We ran r²SCAN on a carbon–aluminum defect pair (C_i–Al_Si) in silicon (Si) (net magnetization 0 μB (q = +1), 1 μB (q = 0), metastable geometry for q = +1) (remark: the same atoms are lower as another defect; one charge would lose its carrier to a band; such values missed their lab check) and found that its reorganisation energy λ for q = +1, starting at the q = 0 equilibrium geometry is 0.04 eV, its S (q = +1, from the q = 0 geometry) is 2.3, its energy of the effective phonon mode at charge +1, 1D configuration coordinate for the +1/0 transition is 19 meV, its reorganisation energy λ for q = 0, starting at the q = +1 equilibrium geometry is 0.05 eV, its S (q = 0, from the q = +1 geometry) is 2.6 and its energy of the effective phonon mode at charge 0, 1D configuration coordinate for the +1/0 transition is 21 meV.